## a-InGaZnO<sub>4</sub> obtained at a quenching rate of 270 K ps⁻¹, Ga atom (bonded to 4 O; to 5 O without the defect; 3.42 Å from the defect) at an O vacancy holding two H (charge +2; as one H on metal and a hydroxyl; the missing O was bonded to 1 In, 1 Ga and 2 Zn; nearest metals Ga at 1.8 Å, In at 2.1 Å, Zn at 2.4 Å, Zn at 2.5 Å and In at 3.5 Å)
HSE06 on r²SCAN geometries results
remark: such values missed their lab check; a learned potential made the glass; the sign means little, as η is near 1
quadrupole coupling C_Q of ⁷¹Ga: -22.1 MHz